DFT results

[r2SCAN with the gap of HSE06, with independent particles] Be2CaN2 (I4/mcm, no. 140): highest principal refractive index n_max (1310 nm) = 2.17
[r2SCAN] Ni4LaP3 (P4/mmm, no. 123): r2SCAN plasma frequency = 4.37 eV, line resistivity at 8 nm linewidth and 300 K (square cross-section, r2SCAN) = 40.4 uOhm cm, phonon-limited resistivity at 77 K from the Ziman formula (r2SCAN) = 6.91 uOhm cm, electron transport lifetime τtr at 300 K (Drude model, r2SCAN) = 6.2 fs, r2SCAN relative temperature coefficient of the electron-phonon resistivity, d(ln ρ)/dT, at 300 K = 0.364 % per K, ρ_max/ρ_min over crystal directions = 2.21
[G0W0@r2SCAN] YPt2Zn4 (I4/mmm): hot-electron lifetime at 2 eV (G0W0) = 8.4 fs, hot-electron inelastic mean free path at 2 eV calculated with G0W0 = 3.6 nm, hot-electron inelastic mean free path at 5 eV calculated with G0W0 = 1.0 nm, G0W0 hole lifetime at 2 eV = 7.5 fs, hole IMFP at 2 eV (G0W0) = 2.7 nm
[r2SCAN] TiMnMgO4(110) (Imma, no. 74): surface energy = 0.93 J/m2
[r2SCAN] Pt2Te2Se (R-3m): mean atomic volume = 24.2 Å^3/atom
[r2SCAN, with independent particles] GaRhY (Pnma, no. 62): k_film(193 nm) = 1.75, real part of the film's complex refractive index at 193 nm = 1.52, layer thickness d (OD = 3, λ = 193 nm) = 62 nm
[r2SCAN+rVV10] Ag2GaTe3 (Cc), (111) surface: surface energy = 0.42 J/m2
[r2SCAN+rVV10] β1-Mg3Nd: compression modulus = 41 GPa
[r2SCAN] SnRh2Y2 (C2/c, no. 15): formation energy from the elements = -0.91 eV atom⁻¹
[r2SCAN] Nb2ZrC2 (R-3m, no. 166): calculated bandgap energy = 0.00 eV
[r2SCAN+rVV10] SnGaCuS4 (Imma, no. 74): G = 40 GPa, Young's modulus E = 103 GPa
[r2SCAN+rVV10] Cu2SnTeSe2 (Cmc21): compression modulus = 61 GPa
[r2SCAN] V5GaC2 (Amm2): largest site-resolved magnetic moment = 1.40 μB, saturation magnetic polarisation Js = 0.00 T, spin polarization ratio at the Fermi energy (absolute value) = 0.00 %, magnetic energy difference ΔE = E_other − EFM (lowest-energy other order) = -67 meV per magnetic atom
[PBEsol] SrGeTeO6 (P312): compression modulus = 106 GPa
[r2SCAN, at 300 K with vibrations] CaScPd2 (Fm-3m): equilibrium volume at 300 K (r2SCAN + phonons) = 19.68 Å^3/atom
[r2SCAN+U] NiAgF5 (C2/c, no. 15): compression modulus = 43 GPa
[r2SCAN] BeNi5B2 (I4/mcm, no. 140): mean atomic volume = 8.7 Å^3/atom
[AMSET without the carriers' screening of phonons (r2SCAN's bands fitted to HSE06's, with spin-orbit coupling)] sulvanite-type copper vanadium telluride: hole mobility at 600 K (AMSET) = 159 cm2/V·s, p-type Seebeck coefficient S (10¹⁹ cm⁻³, 600 K, AMSET) = 360 uV/K, hole drift mobility along the second-best axis at T = 600 K from AMSET = 159 cm2/V·s, inverse hole lifetime due to polar phonons in the impurity-free crystal at 600 K = 19.7 per ps, ratio of POP to total scattering rate for holes in the pristine crystal at T = 600 K = 89 %, electrical conductivity σ computed with AMSET for 10¹⁹ cm⁻³ hole doping at 600 K = 167 S/cm
[r2SCAN] Al2Zr4S(213) (I-42d, no. 122): surface energy = 1.58 J/m2
[r2SCAN+U] NiSb2O6 (P42/mnm): compression modulus = 202 GPa
[r2SCAN, for the best-conducting or the mean polarisation] AlMn3C (Pm-3m, no. 221) (remark: above a zero of ε1 at 0.36 eV that is too damped to count): lowest plasmon energy (best-conducting or mean polarization) = 16.14 eV
[r2SCAN] AuPd2Zr2 (Cmcm, no. 63): net spin moment = 0.00 μ_B/atom
[r2SCAN] perovskite lanthanum lutetium oxide: low-frequency dielectric constant = 32.3 [observed: static permittivity = 22 (perovskite, single crystal)]
[r2SCAN] Hf3Sc5N8(01-12) (R-3m, no. 166): surface energy = 1.56 J/m2
[r2SCAN] Ga2Ag3Na (P6/mmm, no. 191): D_calc = 6.86 g/cc, signed distance to the hull of all other phases (positive above) = 37 meV/atom, E_coh per atom = 2.64 eV atom⁻¹, DOS(EF) = 0.26 per eV per atom
[HSEsol] MgCa3Se4 (P4/mmm, no. 123): calculated bandgap energy = 2.83 eV
[r2SCAN's bands fitted to HSE06's (with spin-orbit coupling)] Sc2SeS2 (C2/m), temperature: 300, bands: hse06, carriers: holes, doping: 19: E_CBM − E_VBM of the bands used (HSE06+SOC) = 1.51 eV
[r2SCAN+rVV10] Cu2Bi3Sb3O14 (R-3m, no. 166): mean atomic volume = 12.6 Å^3/atom
[r2SCAN+D4] silicon monoselenide (SiSe) (Cmcm, no. 63): D_calc = 3.59 g/cc, signed distance to the hull of all other phases (positive above) = 49 meV/atom
[Boltzmann equation in the hybrid HSE06] CoPt3O6 (Cmmm) (remark: without scattering by spins): anisotropy factor κ_lat(max)/κ_lat(min) at T = 300 K from the BTE with the HSE06 hybrid functional = 1.89, κL along the lowest-κ direction at 300 K (HSE06, BTE) = 21.27 W/m·K, average lattice thermal conductivity at 300 K (HSE06) = 29.55 W/m·K
[Meep, on r2SCAN with the gap of HSE06] BiPb2NaO6 (R3, no. 146): metalens zone efficiency at 633 nm = 78.4 %
[r2SCAN] IrSnBa2O6 (Fm-3m, no. 225): net spin moment = 0.10 μ_B/atom